First-principles data

When As1 Mn1 Ru1 (P6̄2m, no. 189) is calculated with r2SCAN, the lowest energy change on exchanging the positions of two dissimilar atoms is 0.99 eV. When AgCdInS3 (I-42d) (elements: metals) is calculated with r2SCAN, the lowest energy change on exchanging the positions of two dissimilar atoms is 0.27 eV. When Al1 Fe1 V6 (Pm3̄, no. 200) is calculated with r2SCAN, the lowest energy change on exchanging the positions of two dissimilar atoms is 0.10 eV. When Fe3 Ni13 (P6̄m2, no. 187) is calculated with r2SCAN, the lowest energy change on exchanging the positions of two dissimilar atoms is -0.05 eV. We ran r2SCAN on Ge2 Mg1 Tb2 (P4/mbm, no. 127) and found that its lowest energy change on exchanging the positions of two dissimilar atoms is 2.12 eV. When BaGa2As2 (P2/m) is calculated with r2SCAN, the lowest energy change on exchanging the positions of two dissimilar atoms is 1.66 eV. When SrZnO2 (Pnma) is calculated with HSE06, the lowest energy change on exchanging the positions of two dissimilar atoms is 2.53 eV. We ran r2SCAN on Mn3Ge (Cmcm) (elements: metals) and found that its lowest energy change on exchanging the positions of two dissimilar atoms is 1.81 eV. We ran r2SCAN on Ag6 Ca1 Si2 (P4/mmm, no. 123) and found that its lowest energy change on exchanging the positions of two dissimilar atoms is 0.94 eV. When Sb4 Se1 Te5 (Cm, no. 8) is calculated with r2SCAN+rVV10, the lowest energy change on exchanging the positions of two dissimilar atoms is 0.86 eV. We ran r2SCAN on As1 Cu1 (P6₃/mmc, no. 194) and found that its lowest energy change on exchanging the positions of two dissimilar atoms is 1.14 eV. We ran HSE06 on Ca2 P2 Sr1 (P3̄m1, no. 164) and found that its lowest energy change on exchanging the positions of two dissimilar atoms is 0.58 eV. We ran r2SCANh on Mn3 O6 W1 (R3̄, no. 148) (elements: metals) and found that its lowest energy change on exchanging the positions of two dissimilar atoms is 1.80 eV. When Au2 Sc7 Te2 (Imm2, no. 44) is calculated with r2SCAN+rVV10, the lowest energy change on exchanging the positions of two dissimilar atoms is 1.30 eV. When N4 Ti2 Zr1 (Cmcm, no. 63) is calculated with r2SCAN, the lowest energy change on exchanging the positions of two dissimilar atoms is 1.19 eV.